Computed values

Crystal, Symmetry, Case, Theory, Remark, Energy relative to the ordered Cc structure [meV/atom]
Cu2SnS3, Cm, Imm2 order, r2SCAN, -, -0.049
Ga2AlSb3, Cm, Imm2 order, HSE06, doubtful: it includes the strain energy of another functional's geometry, 0.020
ordered Mg0.25Zn0.75O, Pm, -, PET-OMat-S+D3(BJ) (machine-learned potential), -, -0.094